Task: estimate the r²SCAN+D3(BJ) result for the zirconium platinum silicide ZrPtSi (Pnma).
Answer: calculated Eg 0.0 eV

Task: estimate the PW91 result for AgIn5S8 (F-43m) (+2% biaxial strain in the (001) plane) (remark: doubtful).
Answer: average DOS within approximately ±0.4 eV of the Fermi level 0.051 states/eV per atom

Q: What does HSE06 give for In3P2Sb (I-4m2)?
A: The calculated Eg is 0.5 eV.

Q: What does SevenNet-l3i5 (machine-learned potential) give for HfZr2Ti2N5 (R-3m) (-2.4% biaxial strain in the (0001) plane, other dimensions held)?
A: The E(ε) − E(0) is 23.11 meV/atom and the average in-plane stress (σxx + σyy)/2 (tensile > 0) is -14.55 GPa.